Computed values

We ran r2SCAN+rVV10 on a single Co adatom on Ta(110) under 3% of biaxial compression (remark: functionals disagree on its spin) and found that its d(ad–Ta), shortest, most stable site is 2.46 Å, its perpendicular height over the clean surface's highest atom, in the most favorable site is 1.75 Å, its QTAIM (Bader) charge at the minimum-energy site is -0.52 e and its abs(m$_s$) of the adatom from Hirshfeld partitioning, lowest-energy adsorption site is 1.71 μ_B.
When the Ru(0001) surface step HCHO(a) → CH$_2$(a) + O(a) (1.9 MeCp/nm² preadsorbed) (surface cell area 1.59 nm²) is calculated with optB88-vdW//rev-vdW-DF2 (remark: the same calculation in rev-vdW-DF2 missed its lab check on clean surfaces' barriers), the E$_{TS}$ − E$_{IS}$, with the adsorbed reactant as initial state is 0.72 eV and the E$_{TS}$ − E(separately adsorbed products) is 1.72 eV.
When a surface Ti atom (bonded to 2 F and 4 O, and to O of the adsorbate; 1.5 Å below the adsorbate-free surface's top heavy atom) beside intact adsorbed acetic acid on fluorinated anatase TiO$_2$(101), with 5.2 terminal F and 5.2 bridging F per nm² (coverage = 0.86/nm2) is calculated with HSE06 ΔSCF on r2SCAN+rVV10 geometries (remark: its lab check passed, but had no case like this; its calibration, in a metal, may not carry over; functionals disagree widely; less sure for a transition metal in a compound), the Ti 2p3/2 core-level binding energy (CLBE, from the surface's pre-adsorption vacuum level, aligned to one measured peak) is 466.39 eV.
When in-plane Ar diffusion at the Rh(111)/TiN(111) coincidence interface (Ti-terminated TiN) (commensurate 16:13 interface supercell, rotated 13.9°, TiN strained -0.4%/-0.4%) is calculated with GGA-PBEsol (remark: the same calculation in r2SCAN missed its lab check; an idealized interface), the E$_m$(Ar_Rh–V_Rh) along [-101] is 2.39 eV and the E$_m$(Ar_Rh–V_Rh) along [1-21] is 2.39 eV.